Compound & Symmetry & Case & Method & Strain perpendicular to the (0001) plane [%] \\
\hline
Ti$_2$NbTa$_2$C$_5$ & R3m, no. 160 & (0001) plane strained biaxially by -1% & GGA-PBE & 0.639 \\
InFe$_3$O$_6$ & R3, no. 146 & (0001) plane strained biaxially by -1% & GGA-PBEsol & 1.027 \\
TiBiFe2O6 (titanium bismuth iron oxide) & No. 146 & (0001) biaxial strain, ε = +2% & GGA-PBEsol & -2.476 \\
CdSiN$_2$ & R3m, no. 160 & (0001) plane strained biaxially by +1% & GGA-PBEsol & -0.525 \\